Simulation summary

crystal & symmetry & system & method & remark & result \\
\hline
BaTiO3 & C2221 & point defect Ta_{Ti}, 4a (0.03, 0, 0), allowed μi giving the lowest defect ΔHf & r²SCAN with HSE06 band edges & further charges may be stable & E_form (EF at midgap) -1.33 eV \\
UIrS4 & P2/m & - & r²SCAN+rVV10 & - & bulk interlayer spacing 5.91 Å; shortest interatomic distance between layers 3.60 Å \\
BaCaMgAsP & Cmc21 & point defect La_{Ba}, at the allowed chemical potentials that minimize its formation energy & r²SCAN+rVV10 with HSE06 band edges & further charges may be stable & E_form (EF at midgap) 0.13 eV \\
In2AlN3 & Cmc21 & In vacancy & r²SCAN with HSE06 band edges & further charges may be stable & N_unpaired (q = +3) 0.00; N_unpaired (q = 0) 3; N_unpaired (q = -1) 2; N_unpaired (q = -2) 1 \\
RhGeTe3 & R-3 & point defect I_{Te} & r²SCAN+rVV10 with HSE06 band edges & - & N_unpaired (q = +1) 0.00; N_unpaired (q = 0) 1; N_unpaired (q = -1) 0.00 \\
Cd4TeSe3 & R3m & - & r²SCAN+rVV10 & - & average volume per atom 29.9 Å^3/atom \\
hexagonal perovskite BaNiO3 & - & point defect K_{Ba}, at the allowed chemical potentials that minimize its formation energy & r²SCAN with HSE06 band edges & further charges may be stable & charge-state +1 formation energy (EF at the VB maximum) 1.68 eV; charge-state -1 formation energy (EF at the VB maximum) 2.48 eV \\
CuCd2GaTe4 (110) surface & I-42m & top layer CuGaTe2, then Cd2Te2, from the bulk band edges & r²SCAN+rVV10 & - & electron affinity (EA) 4.31 eV \\
Al7BN8 (001) surface & Cm & top layer AlBN2, then Al2N2, from the bulk band edges & r2SCAN meta-GGA & - & VBM depth below vacuum 6.47 eV \\
MgZnTe (Mg content 62.2%) & F-43m & random solid solution & r²SCAN+rVV10 & - & average Mg–Te bond length 2.78 Å; average Zn–Te bond length 2.66 Å \\
CdZnSi2As4 & I-4 & (001) surface, ending in half a plane of CdSi over 2 As, from the bulk band edges & HSE06 hybrid DFT & - & VBM depth below vacuum 4.79 eV \\
walstromite (BaCa2Si3O9) & - & point defect H_{i} & HSE06 hybrid DFT & - & transition level (+1/-1) above Ev 4.26 eV; transition level (+1/-1) below Ec 2.25 eV \\